Simulation summary

silicon carbodiimide nitride [#41], molybdenum-on-carbon substitution
functional: DFT (r2SCAN)
d_min(Mo–N), q = +2: 1.72 Å
molybdenum displacement from the lattice site in the +2 charge state: 1.20 Å
d_min(Mo–N), q = +1: 1.73 Å
molybdenum displacement from the lattice site in the +1 charge state: 1.02 Å
d_min(Mo–N), q = 0: 1.74 Å
molybdenum displacement from the lattice site in the 0 charge state: 1.21 Å